Q: What does HSE06 give for Ba₂PdNiSb₂ (P6̄m2) (biaxially strained by +2.4% in the (0001) plane, cell otherwise fixed)?
A: The calculated energy gap is 0.00 eV.

Q: What does LDA+SOC give for HgPt5Pd2 (I4/mmm)?
A: The DOS within ~0.2 eV of EF is 1.212 states/eV per atom.

Q: What does HSE06 give for Y₃FeMg₅ (P6̄2m) (remark: not the ground state)?
A: The calculated energy gap is 0.00 eV.

Q: What does r2SCAN give for Hg₂Pt₂Ga (C2/c)?
A: The calculated density is 14.90 g/cm³, the average distance from each atom to its closest neighbor is 2.594 Å, the unit cell dimension a is 9.715 Å, the length of lattice vector b is 5.259 Å, the c is 7.601 Å and the cell angle beta (conventional cell) is 98.80 °.

Task: estimate the r2SCAN result for Zr2Pt2GaBi (I-42d) (+1% biaxial strain in the (110) plane).
Answer: atomic volume 21.6 Å3/atom

Q: What does LDA give for alpha-plumbous oxide (P4/nmm) (-1% uniaxial deformation along [110])?
A: The total energy per atom referenced to zero strain is 0.847 meV per atom and the applied uniaxial stress (σ > 0 for tension) is -1.434 GPa.

Task: estimate the PBEsol result for MgVRh₄Ga₂ (P4/mmm).
Answer: unit cell dimension a 4.247 Å, c 6.023 Å, calculated density 9.571 g/cm³ and average distance from each atom to its closest neighbor 2.589 Å

Task: estimate the LDA result for CdZnS₂ (P3m1) (-1% biaxial strain parallel to (0001)).
Answer: atomic volume 21.2 Å3/atom

Q: What does SevenNet-0 (machine-learned potential) give for TiTaNiAl₅ (P4/mmm)?
A: The c11 is 160.5 GPa, the c12 is 174.9 GPa, the c13 is 103.3 GPa, the c33 is 188.8 GPa and the c44 is 25.48 GPa.

Task: estimate the r2SCAN result for Nb₂TaVGe₂ (Immm).
Answer: calculated density 9.601 g/cm³, average distance from each atom to its closest neighbor 2.632 Å, unit cell dimension a 3.527 Å, length of lattice vector b 3.883 Å, c 14.22 Å and average nearest-neighbor distance at the 5-coordinate Nb site 2.686 Å

Task: estimate the r2SCAN result for La3Cu2Zn4 (C2/m).
Answer: unit cell dimension a 10.81 Å, length of lattice vector b 4.505 Å, c 8.691 Å, calculated density 6.787 g/cm³, average distance from each atom to its closest neighbor 2.786 Å and cell angle beta (conventional cell) 111.4 °

Q: What does HSE06 give for Li₂HgSiSe₄ (Pmn2₁)?
A: The calculated energy gap is 2.38 eV.

Q: What does PET-MAD-S 1.6 (machine-learned potential) give for Nb4TiC3 (P63/mmc) (at 16 GPa)?
A: The atomic volume is 12.4 Å3/atom.

Task: estimate the PET-OMat-S (machine-learned potential) result for Pb₃SnZn₂Te₆ (P3m1) (remark: without LO-TO splitting).
Answer: ω_max(Γ) 142 cm-1

Q: What does PET-OMAD-S+D3(BJ) (machine-learned potential) give for HgSc4As4Se (R3m)?
A: The heat of formation is -0.65 eV atom⁻¹.

Q: What does LDA give for Pd₂Cu₃Au₃ (P2/m)?
A: The calculated energy gap is 0.00 eV.

Q: What does LDA give for InAl₂PSb₂ (Cm)?
A: The atomic volume is 27.1 Å3/atom.

Task: estimate the MACE-MPA-0 (machine-learned potential) result for CoAg₄Cu₃ (P3m1) (+0.75% biaxial strain parallel to (101̄0)).
Answer: total energy per atom referenced to zero strain 0.776 meV per atom and average of the two in-plane principal stresses (tension taken as positive) 1.085 GPa

Q: What does G0W0+BSE give for LiICl₂ (P6₃/mmc)?
A: The binding energy E_bind of the lowest momentum-direct exciton is 1.041 eV.

Q: What does r2SCAN give for CaZrSeO₆ (P312) (-0.8% biaxial strain parallel to (112̄0))?
A: The total energy per atom referenced to zero strain is 1.097 meV per atom and the average of the two in-plane principal stresses (tension taken as positive) is -1.377 GPa.

Q: What does r2SCAN-L give for Zr₄AlSiC₂ (P6̄m2)?
A: The atomic volume is 16.8 Å3/atom.

Q: What does HSE06 give for Na2LiSbSe4 (I-4)?
A: The me* is 0.79 m0.

Task: estimate the rev-vdW-DF2 result for Cu₄HfZrSe₆ (Pm).
Answer: atomic volume 21.5 Å3/atom

Task: estimate the PBEsol result for Al6NAs5 (R3).
Answer: transverse sound velocity vt of the polycrystalline aggregate 3.343 km s⁻¹ and Debye temperature from elastic wave velocities 408.0 K